DFT results

formula; system; theory; remark; electron affinity [eV]
CdSn3O4; isolated sheet, +1% in-plane uniaxial strain perpendicular to the shortest lattice vector; HSE06@PBE; doubtful; 2.48